First-principles data

* ordered ZnSn₀.₅Si₀.₅N₂ [I4̄]: LDA bulk modulus 186 GPa
* CdAl₄P₄Se [R3m]: r2SCAN density 3.219 g/cm³, mean distance to the nearest neighbour 2.396 Å, lattice constant a 3.923 Å, lattice constant c 49.15 Å, mean distance from the Al site to its 4 nearest neighbours 2.387 Å
* Al₂SiTe [I4̄2d]: PET-OMat-S (machine-learned potential) bulk modulus 53 GPa
* LaGe₂ [I4₁/amd], in the unit cell of LaSi₂: r2SCAN+rVV10 calculated band gap 0.00 eV; vs measured: unstrained LaGe2 (ThSi2 type (tI12), I41/amd): band gap = 0 eV (a metal, no gap)
* CaAu₂SiSTe₃ [Cm]: DD-PBE0 calculated band gap 1.15 eV
* NiAgIn₄ [P4/mmm]: HSE06 formation energy -0.11 eV/atom
* Cu2O [Fd-3m]: HSE06 (remark: doubtful: it includes the strain energy of another functional's geometry) energy relative to the Pn-3m structure 72.38 meV/atom
* NbV2In3 [C2/m]: HISS density of states within about 0.2 eV of the Fermi level 0.401 states/eV per atom
* 2H-ZnSe, +3% uniaxial deformation along [11̄00], cell otherwise fixed: HSEsol calculated smallest direct gap 2.150 eV; vs measured: unstrained ZnSe (wurtzite, P63mc): band gap = 2.83 eV
* Ga2AlNP2 [I-4m2], +3% uniaxial strain along [001]: r2SCAN volume 17.2 Å³/atom
* Ca₂Ta₂O₇ [C2/m]: G0W0+BSE binding energy of the lowest direct exciton 1.648 eV, energy of the lowest bright exciton 5.614 eV, refractive index at 589 nm with excitons 1.856
* ordered In₀.₄Ga₀.₂Al₀.₄Sb [Imm2]: SCAN+rVV10 hole mass (harmonic mean over directions) 0.080 m_e